Calculated properties

1. AlP [Imm2], point defect V_Al (q = 0), (110) biaxial strain ε = -1%, 32-atom cell, Al-rich limit: PBEsol+D3(BJ) (remark: doubtful: it includes the strain energy of another functional's geometry) formation energy 5.30 eV
2. Zr₂Al [I4/mcm], point defect Cᵢ (q = 0), supercell of 24 atoms, under aluminum-rich conditions: DFT-PBEsol (remark: doubtful: it includes the strain energy of another functional's geometry) formation energy -0.53 eV